1. tetragonal MoO3 in I4/m, temperature: 300: Boltzmann equation in PET-MAD, on a structure that the potential relaxed and DFT didn't mean lattice thermal conductivity at 300 K by the Boltzmann equation in a learned potential 4.13 W/(m K), lattice thermal conductivity in its best direction at 300 K by the Boltzmann equation in a learned potential 7.91 W/(m K), lattice thermal conductivity in its worst direction at 300 K by the Boltzmann equation in a learned potential 2.24 W/(m K), ratio of the best direction's lattice thermal conductivity to the worst's at 300 K by the Boltzmann equation in a learned potential 3.53, mean lattice thermal conductivity with one isotope of each element at 300 K by the Boltzmann equation in a learned potential 4.17 W/(m K), mean width of the phonons, as a share of their frequency, at 300 K by the Boltzmann equation in a learned potential 2.19 %
2. monoclinic ZrHf2N4 in C2/m, temperature: 300: Boltzmann equation in PET-MAD, on a structure that the potential relaxed and DFT didn't mean lattice thermal conductivity at 300 K by the Boltzmann equation in a learned potential 12.68 W/(m K), lattice thermal conductivity in its best direction at 300 K by the Boltzmann equation in a learned potential 15.85 W/(m K), lattice thermal conductivity in its worst direction at 300 K by the Boltzmann equation in a learned potential 10.38 W/(m K), ratio of the best direction's lattice thermal conductivity to the worst's at 300 K by the Boltzmann equation in a learned potential 1.53, mean lattice thermal conductivity with one isotope of each element at 300 K by the Boltzmann equation in a learned potential 12.82 W/(m K), mean width of the phonons, as a share of their frequency, at 300 K by the Boltzmann equation in a learned potential 1.56 %
3. MgBeTeS in R3m, temperature: 300: Boltzmann equation in PET-MAD, on a structure that the potential relaxed and DFT didn't mean lattice thermal conductivity at 300 K by the Boltzmann equation in a learned potential 26.65 W/(m K), lattice thermal conductivity in its best direction at 300 K by the Boltzmann equation in a learned potential 31.12 W/(m K), lattice thermal conductivity in its worst direction at 300 K by the Boltzmann equation in a learned potential 17.72 W/(m K), ratio of the best direction's lattice thermal conductivity to the worst's at 300 K by the Boltzmann equation in a learned potential 1.76, mean lattice thermal conductivity with one isotope of each element at 300 K by the Boltzmann equation in a learned potential 29.14 W/(m K), mean width of the phonons, as a share of their frequency, at 300 K by the Boltzmann equation in a learned potential 0.61 %
4. BeAlSiO3N in R-3, temperature: 300, grain: 20: Boltzmann equation in PET-MAD, on a structure that the potential relaxed and DFT didn't mean lattice thermal conductivity at 300 K by the Boltzmann equation in a learned potential 28.87 W/(m K), lattice thermal conductivity in its best direction at 300 K by the Boltzmann equation in a learned potential 38.06 W/(m K), lattice thermal conductivity in its worst direction at 300 K by the Boltzmann equation in a learned potential 24.27 W/(m K), ratio of the best direction's lattice thermal conductivity to the worst's at 300 K by the Boltzmann equation in a learned potential 1.57, mean lattice thermal conductivity with one isotope of each element at 300 K by the Boltzmann equation in a learned potential 28.97 W/(m K), mean width of the phonons, as a share of their frequency, at 300 K by the Boltzmann equation in a learned potential 0.50 %
5. orthorhombic Sn2AgLiSi3As6 in I222, temperature: 300: Boltzmann equation in PET-MAD, on a structure that the potential relaxed and DFT didn't mean lattice thermal conductivity at 300 K by the Boltzmann equation in a learned potential 1.44 W/(m K), lattice thermal conductivity in its best direction at 300 K by the Boltzmann equation in a learned potential 1.57 W/(m K), lattice thermal conductivity in its worst direction at 300 K by the Boltzmann equation in a learned potential 1.27 W/(m K), ratio of the best direction's lattice thermal conductivity to the worst's at 300 K by the Boltzmann equation in a learned potential 1.24, mean lattice thermal conductivity with one isotope of each element at 300 K by the Boltzmann equation in a learned potential 1.46 W/(m K), mean width of the phonons, as a share of their frequency, at 300 K by the Boltzmann equation in a learned potential 1.59 %
6. triclinic GaCu2Pb3TlGeO8 in P-1, temperature: 300: Boltzmann equation in PET-MAD, on a structure that the potential relaxed and DFT didn't mean lattice thermal conductivity at 300 K by the Boltzmann equation in a learned potential 0.49 W/(m K), lattice thermal conductivity in its best direction at 300 K by the Boltzmann equation in a learned potential 0.61 W/(m K), lattice thermal conductivity in its worst direction at 300 K by the Boltzmann equation in a learned potential 0.35 W/(m K), ratio of the best direction's lattice thermal conductivity to the worst's at 300 K by the Boltzmann equation in a learned potential 1.71, mean lattice thermal conductivity with one isotope of each element at 300 K by the Boltzmann equation in a learned potential 0.49 W/(m K), mean width of the phonons, as a share of their frequency, at 300 K by the Boltzmann equation in a learned potential 5.52 %
7. cubic C in Fd-3m, temperature: 300, grain: 20: Boltzmann equation in PET-MAD, on a structure that the potential relaxed and DFT didn't mean lattice thermal conductivity at 300 K by the Boltzmann equation in a learned potential 2166.20 W/(m K), lattice thermal conductivity in its best direction at 300 K by the Boltzmann equation in a learned potential 2166.20 W/(m K), lattice thermal conductivity in its worst direction at 300 K by the Boltzmann equation in a learned potential 2166.20 W/(m K), ratio of the best direction's lattice thermal conductivity to the worst's at 300 K by the Boltzmann equation in a learned potential 1.00, mean lattice thermal conductivity with one isotope of each element at 300 K by the Boltzmann equation in a learned potential 3035.01 W/(m K), mean width of the phonons, as a share of their frequency, at 300 K by the Boltzmann equation in a learned potential 0.00 % [measured: thermal conductivity = 2000 W/(m K) (diamond, 293 K)]
8. rhombohedral AlNaO2 in R-3m, temperature: 300: Boltzmann equation in PET-MAD, on a structure that the potential relaxed and DFT didn't mean lattice thermal conductivity at 300 K by the Boltzmann equation in a learned potential 21.59 W/(m K), lattice thermal conductivity in its best direction at 300 K by the Boltzmann equation in a learned potential 25.89 W/(m K), lattice thermal conductivity in its worst direction at 300 K by the Boltzmann equation in a learned potential 12.99 W/(m K), ratio of the best direction's lattice thermal conductivity to the worst's at 300 K by the Boltzmann equation in a learned potential 1.99, mean lattice thermal conductivity with one isotope of each element at 300 K by the Boltzmann equation in a learned potential 21.61 W/(m K), mean width of the phonons, as a share of their frequency, at 300 K by the Boltzmann equation in a learned potential 1.13 %